Simulation summary

PBEsol ΔSCF on r2SCAN geometries gives an In self-interstitial in InGaZnO4 [P2/m] (Ga and Zn ordered in rows, charge +3, on the In site with 6 O at 2.17 to 2.23 Å, atom: Zn with 4 O at 1.92 to 2.03 Å, 1 Zn at 2.36 Å and 1 In at 2.90 Å, part of the defect) (remark: such values missed their lab check, which had only other elements) a core-level Zn 2p binding-energy shift (relative to the perfect crystal) of 1.49 eV.